{"formula": "Cu", "sg": "Fm-3m", "case": "solute Pd on the (100) surface, unreconstructed, with the step along [011], on the vicinal (9 -1 1) surface with terraces 11.4 Å wide, one Pd per 7.6 Å of step", "xc": "r2SCAN+rVV10 on rescaled PBEsol geometries", "remark": "this method missed its lab check", "energetic preference for the best step site over the best terrace site (positive for accumulation at steps) [eV]": 0.07, "change in step formation energy per unit length when Pd moves from a terrace site to a step site [meV/Å]": -9, "base-10 logarithm of the occupation of the most favourable step site relative to the most favourable terrace site (dilute Boltzmann approximation, 25 °C)": 1.1, "base-10 logarithm of the occupation of the most favourable step site relative to the most favourable terrace site (dilute Boltzmann approximation, 200 °C)": 0.7, "base-10 logarithm of the occupation of the most favourable step site relative to the most favourable terrace site (dilute Boltzmann approximation, 400 °C)": 0.5}
{"formula": "Ir", "sg": "Fm-3m", "case": "adsorbed atomic C on the (111) surface, unreconstructed, with the B step (close-packed, with a triangular microfacet), on the vicinal (332) surface with terraces 12.5 Å wide, one C per 8.1 Å of step", "xc": "RPBE on rescaled PBEsol geometries", "remark": "the same calculation in r2SCAN+rVV10 missed its lab check", "energetic preference for the best step site over the best terrace site (positive for accumulation at steps) [eV]": 0.07, "change in step formation energy per unit length when C moves from a terrace site to a step site [meV/Å]": -8, "base-10 logarithm of the occupation of the most favourable step site relative to the most favourable terrace site (dilute Boltzmann approximation, 25 °C)": 1.2, "base-10 logarithm of the occupation of the most favourable step site relative to the most favourable terrace site (dilute Boltzmann approximation, 200 °C)": 0.7, "base-10 logarithm of the occupation of the most favourable step site relative to the most favourable terrace site (dilute Boltzmann approximation, 400 °C)": 0.5}